When bismuth nickel manganese oxide (space group P2_1/c, monoclinic) is calculated with HSE06, the calculated band gap is 1.93 eV.

When La2Rh2Cu intermetallic (space group C2/c, monoclinic) is calculated with r2SCAN, the calculated band gap is 0.00 eV.